According to DFT-PBEsol, a neutral As vacancy (site 2 of 3) in Mg3As2 (space group P42/nmc) (40-atom cell, Mg-rich) has a defect formation energy of 1.59 eV.
At the HSE06@PBE level, α-GaTe shows a calculated widest gap near the Fermi level of 1.187 eV and a calculated gap between filled and empty levels of 1.187 eV. In experiments on it, the band gap is 1.8 eV (layered, 0 K).
According to revPBE, Sb on the Si site (SbSi) (site 2 of 2) in HfSiC2 (space group P3m1) (1-in-8 replacement) has a net spin moment of the cell of 1 μB and a largest spin moment on one atom of 0.083 μB.
According to DFT-PBEsol, a (1 0 0)-oriented Ti2V2CN surface (space group C2/m) (3.4-Å-thick slab) has a work function of 3.55 eV.
At the DFT-PBEsol level, a neutral Si-site vacancy (VSi) (site 1 of 4) in ordered PtGe0.375Si0.625 (space group Pm) (32-atom simulation cell) shows a density of states within about 0.4 eV of the Fermi level of 0.254 states/eV per atom.
According to DFT (LDA), a (11-20)-oriented SnHfGe2 surface (space group R3m) (8.7-Å-thick slab) has a calculated band gap of 0.00 eV.
At the DFT-PBE level, Sn3SiC4 (space group P-43m) shows a Vickers hardness (empirical estimate) of 15.08 GPa, a longitudinal speed of sound in a polycrystal of 6.722 km/s, a transverse speed of sound in a polycrystal of 4.048 km/s and an elastic Debye temperature of 543.8 K.
At the DFT (LDA) level, a neutral V vacancy (4-fold site) in VCoNiSi3 (space group R3m) (36-atom cell) shows a density of states within about 0.4 eV of the Fermi level of 0.349 states/eV per atom.
At the r2SCAN+D3(BJ) level, a 2D sheet of ZrTe5 (space group Cmcm) (3L) shows a work function of 4.42 eV.
According to DFT-PBE, a sheet of Pt3Se4S2 has a mean distance to the nearest neighbour of 2.461 Å, a height between the outermost atoms of 2.668 Å, a lattice constant a of 6.382 Å, a lattice constant b of 11.06 Å, a mean distance from Se to its 3 nearest neighbours of 2.524 Å and a mean distance from S to its 3 nearest neighbours of 2.411 Å.
At the DFT-PBEsol level, a (1 1 0)-oriented rock-salt LiF surface (15.6-Å-thick slab) shows a mean distance to the nearest neighbour of 1.956 Å, a distance between the film's outermost nuclei of 14.09 Å and a shortest distance between two atoms of 1.874 Å.
At the DFT-PBE level, a neutral Ni-on-Pt antisite in FePtNi6 (space group P4/mmm) (32-atom cell) shows a mean outward shift of the defect site's first shell of neighbours of -0.045 Å and a largest shift of a host atom of 0.048 Å.
According to HSEsol, a (0 1 0)-oriented ordered Hf0.5Ti0.5O2 surface (space group P21/m) (7.3-Å-thick slab) has an electron affinity of 3.50 eV.
According to DFT (LDA), Nb on the W site (NbW) in tetragonal WO3 (space group P4/ncc) (1-in-8 replacement) (remark: doubtful) has a net spin moment of the cell of 0.380 μB and a largest spin moment on one atom of 0.044 μB.
According to PET-OMat-S (machine-learned potential), ordered YZn0.5Hg0.5 (space group Fm-3m) has a volume of 24.5 Å³ per atom.
According to PBE+D3(BJ), Janus SnSSe (space group P3m1) has a mean electron mass of 0.32 electron masses.